First-principles data

CoSi2 (Fm-3m), Rh on Co's site
functional: r²SCAN
remark: not checked against measurements
dissolution energy of Rh with elemental bulk Rh and Co as reference states: -0.20 eV